Computed values

Compound & Case & Method & Remark & log10 θ$_{eq}$ of the intact molecule at 250 °C, neglecting reactions \\
\hline
bare tungsten(110) & triethylaluminium adsorbed, A = 1.13 nm², P = 10 Pa & transition-state theory on rev-vdW-DF2//r2SCAN+rVV10 & this method missed its lab check on desorption; a lower, reacted state exists & 0.0 \\
a-TiO$_2$ with an OH site density of 4.1 sites/nm² & tetrakis(dimethylamido)titanium adsorbed on a full inhibitor layer of aniline (bound by aniline + OH* → C6H6N* + H2O; 2.7 per nm²), A = 1.46 nm², P = 10 Pa & transition-state theory on r2SCAN+rVV10 & not checked against measurements; it binds more strongly between the inhibitors; one patch of a glass that a learned potential made; rates may be too high at low temperature; with estimated vibrations & -4.8 \\
a-SiO$_2$ with an OH site density of 4.1 sites/nm² & bis(2,4-dimethylpentadienyl)ruthenium adsorbed on a full inhibitor layer of bis(dimethylamino)dimethylsilane (bound by SiMe2(NMe2)2 + H* → SiC4H12N* + C2H7N; 2.1 per nm²), less one molecule per cell,, A = 1.45 nm², P = 10 Pa & transition-state theory on rev-vdW-DF2//r2SCAN+rVV10 & not checked against measurements; one patch of a glass that a learned potential made; the reference layer relaxed to a lower form; the slab has a lower form; with estimated vibrations & -9.1 \\
bare copper(111) & (cyclopentadienyl)tris(dimethylamido)hafnium adsorbed on a full inhibitor layer of ethanol (bound by EtOH → C2H5O* + ½ H2; 4.7 per nm²), less one molecule per cell,, A = 1.48 nm², P = 10 Pa & transition-state theory on optB88-vdW//r2SCAN+rVV10 & not checked against measurements; the inhibitors move aside, over an unknown barrier; with estimated vibrations & -6.2 \\